{"formula": "amorphous In-Ga-Zn oxide (In:Ga:Zn = 1:3:6)", "case": "O atom (bonded to 2 Ga and 1 Zn; 2.89 Å from the defect) at an O vacancy holding two H (charge 0; as two H on metals; the missing O was bonded to 2 Ga and 1 Zn; nearest metals Ga at 1.8 Å, Ga at 1.9 Å, Zn at 2.5 Å, Ga at 2.6 Å and Zn at 3.2 Å)", "xc": "r²SCAN", "remark": "not checked against measurements; a learned potential made the glass; with the core hole its sign may differ", "initial-state O 1s binding-energy shift (relative to its element's mean in the defect-free film) [eV]": 0.34, "initial-state O 1s binding-energy shift (relative to the same atom without the defect) [eV]": 0.02}
{"formula": "In-Ga-Zn oxide (amorphous, 1:4:1 metal atomic ratio)", "case": "O atom (neighbours Ga at 1.83 Å (which has 4 O), Ga at 1.96 Å (4 O), Zn at 1.98 Å (4 O); 2.56 Å from the defect) at an O vacancy holding one H (charge +1; as H on metal; the missing O was bonded to 2 Ga and 1 Zn; nearest metals Zn at 1.6 Å, Ga at 1.7 Å, Ga at 3.1 Å, Ga at 3.1 Å and Ga at 3.3 Å)", "xc": "r²SCAN", "remark": "not checked against measurements; a learned potential made the glass; without the cell's charged background, about 0.2 eV higher per unit of positive charge; with the core hole its sign may differ", "initial-state O 1s binding-energy shift (relative to its element's mean in the defect-free film) [eV]": -0.40, "initial-state O 1s binding-energy shift (relative to the same atom without the defect) [eV]": -0.77}
{"formula": "amorphous Ga-Zn oxide (Ga:Zn = 2:1)", "case": "O atom (bonded to 4 Ga; 2.92 Å from the defect) at an O vacancy holding two H (charge +2; as one H on metal and a hydroxyl; the missing O was bonded to 2 Ga and 1 Zn; nearest metals Ga at 1.8 Å, Ga at 1.9 Å, Zn at 3.2 Å, Ga at 3.4 Å and Ga at 3.5 Å)", "xc": "r²SCAN", "remark": "not checked against measurements; a learned potential made the glass; without the cell's charged background, about 0.2 eV higher per unit of positive charge; with the core hole its sign may differ", "initial-state O 1s binding-energy shift (relative to its element's mean in the defect-free film) [eV]": 0.53, "initial-state O 1s binding-energy shift (relative to the same atom without the defect) [eV]": 0.31}
{"formula": "In-Ga-Zn oxide (amorphous, 3:2:1 metal atomic ratio)", "case": "O atom (bonded to 1 In, 2 Ga and 1 Zn; 2.64 Å from the defect) at an O vacancy (charge 0; the missing O was bonded to 2 In, 1 Ga and 1 Zn; nearest metals In at 1.7 Å, Ga at 1.8 Å, Zn at 2.2 Å, In at 2.4 Å and In at 3.4 Å)", "xc": "r²SCAN", "remark": "not checked against measurements; a learned potential made the glass; with the core hole its sign may differ", "initial-state O 1s binding-energy shift (relative to its element's mean in the defect-free film) [eV]": 0.83, "initial-state O 1s binding-energy shift (relative to the same atom without the defect) [eV]": 0.41}
{"formula": "amorphous ternary oxide containing indium and zinc in a mole ratio of 2 to 1", "case": "O atom (bonded to 1 In and 2 Zn; to 1 In and 3 Zn without the defect; 2.99 Å from the defect) at two interstitial H from a split H2 (charge 0; as one H on metal and a hydroxyl; the metals nearest to either H are Zn at 1.6 Å, Zn at 1.7 Å, In at 2.6 Å, Zn at 2.6 Å and In at 2.6 Å)", "xc": "r²SCAN", "remark": "not checked against measurements; a learned potential made the glass; with the core hole its sign may differ", "initial-state O 1s binding-energy shift (relative to its element's mean in the defect-free film) [eV]": -0.27, "initial-state O 1s binding-energy shift (relative to the same atom without the defect) [eV]": -0.44}
{"formula": "amorphous ternary oxide containing indium and gallium in a mole ratio of 1 to 1", "case": "O atom (bonded to 3 In and 1 Ga; 3.22 Å from the defect) at an O vacancy (charge +2; the missing O was bonded to 3 In and 1 Ga; nearest metals In at 2.1 Å, Ga at 2.2 Å, In at 2.3 Å, In at 2.6 Å and Ga at 3.4 Å)", "xc": "r²SCAN", "remark": "not checked against measurements; a learned potential made the glass; without the cell's charged background, about 0.2 eV higher per unit of positive charge; with the core hole its sign may differ", "initial-state O 1s binding-energy shift (relative to its element's mean in the defect-free film) [eV]": 0.04, "initial-state O 1s binding-energy shift (relative to the same atom without the defect) [eV]": 0.25}
{"formula": "amorphous In-Zn oxide (In:Zn = 5:1)", "case": "O atom (bonded to 3 In; 2.61 Å from the defect) at interstitial H (charge +1; as a hydroxyl; nearest metals In at 2.6 Å, In at 2.7 Å, In at 2.7 Å, In at 2.8 Å and In at 2.8 Å)", "xc": "r²SCAN", "remark": "not checked against measurements; a learned potential made the glass; without the cell's charged background, about 0.2 eV higher per unit of positive charge; with the core hole its sign may differ", "initial-state O 1s binding-energy shift (relative to its element's mean in the defect-free film) [eV]": -0.26, "initial-state O 1s binding-energy shift (relative to the same atom without the defect) [eV]": 0.05}
{"formula": "amorphous In-Ga-Zn oxide (In:Ga:Zn = 1:1:2)", "case": "O atom (bonded to 2 In, 1 Ga and 1 Zn; 3.38 Å from the defect) at interstitial H (charge +1; as a hydroxyl; nearest metals Ga at 2.4 Å, Zn at 2.5 Å, Ga at 2.7 Å, Zn at 2.8 Å and In at 2.9 Å)", "xc": "r²SCAN", "remark": "not checked against measurements; a learned potential made the glass; without the cell's charged background, about 0.2 eV higher per unit of positive charge; with the core hole its sign may differ", "initial-state O 1s binding-energy shift (relative to its element's mean in the defect-free film) [eV]": 0.38, "initial-state O 1s binding-energy shift (relative to the same atom without the defect) [eV]": 0.32}
{"formula": "amorphous Ga-Zn oxide (Ga:Zn = 1:1)", "case": "O atom (bonded to 2 Ga and 1 Zn; 3.86 Å from the defect) at interstitial H (charge -1; as H on metal; nearest metals Zn at 1.7 Å, Zn at 1.8 Å, Zn at 2.3 Å, Zn at 2.4 Å and Zn at 2.7 Å)", "xc": "r²SCAN", "remark": "not checked against measurements; a learned potential made the glass; usually not the lowest form at this charge; includes a lasting rearrangement of the glass; without the cell's charged background, about 0.2 eV higher per unit of positive charge; with the core hole its sign may differ", "initial-state O 1s binding-energy shift (relative to its element's mean in the defect-free film) [eV]": -0.21, "initial-state O 1s binding-energy shift (relative to the same atom without the defect) [eV]": -0.21}
{"formula": "amorphous ternary oxide containing indium and zinc in a mole ratio of 1 to 5", "case": "O atom (bonded to 1 In and 3 Zn; 3.36 Å from the defect) at an O vacancy holding two H (charge +2; as one H on metal and a hydroxyl; the missing O was bonded to 2 In and 2 Zn; nearest metals Zn at 1.9 Å, Zn at 1.9 Å, In at 2.6 Å, In at 2.9 Å and Zn at 3.3 Å)", "xc": "r²SCAN", "remark": "not checked against measurements; a learned potential made the glass; without the cell's charged background, about 0.2 eV higher per unit of positive charge; with the core hole its sign may differ", "initial-state O 1s binding-energy shift (relative to its element's mean in the defect-free film) [eV]": 0.23, "initial-state O 1s binding-energy shift (relative to the same atom without the defect) [eV]": 0.25}
{"formula": "amorphous ternary oxide containing indium and zinc in a mole ratio of 1 to 2", "case": "O atom (neighbours Zn at 1.89 Å (which has 3 O), Zn at 2.07 Å (4 O), In at 2.29 Å (6 O), In at 2.32 Å (5 O); 2.3 Å from the defect) at an O vacancy (charge 0; the missing O was bonded to 5 Zn; nearest metals Zn at 1.7 Å, Zn at 1.8 Å, Zn at 2.0 Å, Zn at 2.1 Å and Zn at 2.5 Å)", "xc": "r²SCAN", "remark": "not checked against measurements; a learned potential made the glass; it may ionize in a larger cell; with the core hole its sign may differ", "initial-state O 1s binding-energy shift (relative to its element's mean in the defect-free film) [eV]": 0.26, "initial-state O 1s binding-energy shift (relative to the same atom without the defect) [eV]": 0.38}
{"formula": "In-Ga-Zn oxide (amorphous, 2:1:2 metal atomic ratio)", "case": "O atom (bonded to 1 In, 1 Ga and 1 Zn; 3.41 Å from the defect) at an O vacancy with one H 2.2 Å away (charge -1; as H on metal; the missing O was bonded to 1 In and 3 Zn; the metals nearest to the vacant site are Zn at 1.5 Å, In at 1.9 Å, Zn at 2.4 Å, Zn at 2.5 Å and Zn at 3.7 Å)", "xc": "r²SCAN", "remark": "not checked against measurements; a learned potential made the glass; metals trap two of the electrons, and in HSE06 such forms are almost never as stable as charge +1; without the cell's charged background, about 0.2 eV higher per unit of positive charge; with the core hole its sign may differ", "initial-state O 1s binding-energy shift (relative to its element's mean in the defect-free film) [eV]": 0.02, "initial-state O 1s binding-energy shift (relative to the same atom without the defect) [eV]": 0.12}
{"formula": "amorphous InGaZnO4 (cooled at 3 K/ps)", "case": "O atom (bonded to 3 In and 1 Zn; 3.45 Å from the defect) at an O vacancy holding one H (charge +1; as H on metal; the missing O was bonded to 1 In, 1 Ga and 1 Zn; nearest metals Zn at 1.8 Å, In at 2.0 Å, Ga at 2.5 Å, Ga at 3.3 Å and In at 3.7 Å)", "xc": "r²SCAN", "remark": "not checked against measurements; a learned potential made the glass; without the cell's charged background, about 0.2 eV higher per unit of positive charge; with the core hole its sign may differ", "initial-state O 1s binding-energy shift (relative to its element's mean in the defect-free film) [eV]": -0.10, "initial-state O 1s binding-energy shift (relative to the same atom without the defect) [eV]": -0.12}
{"formula": "amorphous In-Ga-Zn oxide (In:Ga:Zn = 5:1:6)", "case": "O atom (bonded to 2 In and 1 Zn; 3.87 Å from the defect) at an O vacancy with one H 3.2 Å away (charge -1; as H on metal; the missing O was bonded to 1 In, 1 Ga and 1 Zn; the metals nearest to the vacant site are In at 1.7 Å, In at 2.0 Å, In at 2.3 Å, Zn at 2.3 Å and Zn at 3.7 Å)", "xc": "r²SCAN", "remark": "not checked against measurements; a learned potential made the glass; the structure isn't a minimum in HSE06; metals trap two of the electrons, and in HSE06 such forms are almost never as stable as charge +1; without the cell's charged background, about 0.2 eV higher per unit of positive charge; with the core hole its sign may differ", "initial-state O 1s binding-energy shift (relative to its element's mean in the defect-free film) [eV]": -0.65, "initial-state O 1s binding-energy shift (relative to the same atom without the defect) [eV]": -0.10}
{"formula": "amorphous ternary oxide containing indium and gallium in a mole ratio of 1 to 5", "case": "O atom (bonded to 3 Ga; 2.37 Å from the defect) at interstitial H (charge -1; as H on metal; nearest metals Ga at 1.5 Å, Ga at 2.7 Å, Ga at 2.8 Å, Ga at 2.9 Å and Ga at 3.1 Å)", "xc": "r²SCAN", "remark": "not checked against measurements; a learned potential made the glass; usually not the lowest form at this charge; without the cell's charged background, about 0.2 eV higher per unit of positive charge; with the core hole its sign may differ", "initial-state O 1s binding-energy shift (relative to its element's mean in the defect-free film) [eV]": -0.15, "initial-state O 1s binding-energy shift (relative to the same atom without the defect) [eV]": -0.34}
{"formula": "amorphous ternary oxide containing indium and gallium in a mole ratio of 2 to 1", "case": "O atom (bonded to 3 In and 1 Ga; 3.96 Å from the defect) at interstitial H (charge -1; as a hydroxyl; nearest metals Ga at 2.4 Å, In at 2.5 Å, In at 2.7 Å, In at 2.9 Å and In at 3.0 Å)", "xc": "r²SCAN", "remark": "not checked against measurements; a learned potential made the glass; the structure isn't a minimum in HSE06; it may ionize in a larger cell; metals trap two of the electrons, and in HSE06 such forms are almost never as stable as charge +1; without the cell's charged background, about 0.2 eV higher per unit of positive charge; with the core hole its sign may differ", "initial-state O 1s binding-energy shift (relative to its element's mean in the defect-free film) [eV]": -0.10, "initial-state O 1s binding-energy shift (relative to the same atom without the defect) [eV]": -0.10}